Simulation summary

According to PBEsol on r2SCAN+rVV10 geometries, a slab model of the monoclinic HfO2 (111) surface (P21/c, free-standing, 6 cation layers) (bare, 1 Si_Hf per 49 Å² cell, dopants in the middle layers) (remark: not checked against measurements) has a Si substitution energy referenced to α-cristobalite (taken up) and monoclinic HfO2 (given off) of 1.949 eV per Si and a size of the change in the vacuum-level discontinuity caused by doping of 0.26 eV.